DFT results

compound & system & theory & remark & Bader partial charge on the reacting N atom in the transition-state structure [e] & Bader partial charge on the reacting H atom in the transition-state structure [e] & Bader partial charge on the reacting Mo atom in the transition-state structure [e] & Bader partial charge on the reacting Cl atom in the transition-state structure [e] \\
\hline
a-Si3N4 with an areal density of 4.3 per nm² for NH2 and 4.3 per nm² for NH & reaction N-H* + MoO2Cl2 → N-MoO2Cl* + HCl at a full inhibitor layer of butanoic acid (bound by nPrCOOH + NH2* → C4H7O2* + NH3; 4.3 per nm²), surface cell area 1.16 nm² & r2SCAN+rVV10 & one patch of a glass that a learned potential made; the slab has a lower form & -1.96 & 0.42 & 2.49 & -0.53 \\